At the HSE06 ΔSCF on r2SCAN geometries level, an indium–vacancy defect pair (InSn–VO) in romarchite (SnO) (charge -1, atom: Sn with 3 O at 2.24 to 2.29 Å, 2.1 Å from the defect) (remark: such values missed their lab check, which had only other elements) shows a Sn 3d core-level shift relative to the perfect crystal of -0.76 eV.